Simulation summary

[PBE+D3(BJ)] monoclinic MgCd₂Zn₃O₆ in Pm (remark: doubtful: it includes the strain energy of another functional's geometry): energy of mixing from MgZnO2 and CdZnO2 in the Pm structure = 51.52 meV/atom